Calculated properties

According to r2SCAN, rhombohedral Cs₂Pb(SO₄)₂ in #166 has a V_zz(S) of -1.18 ×10²¹ V/m², an EFG asymmetry parameter η at the S site of 0.00, a S NQCC (absolute value) of 1.98 MHz and a highest pure quadrupole resonance frequency of sulfur of 0.988 MHz.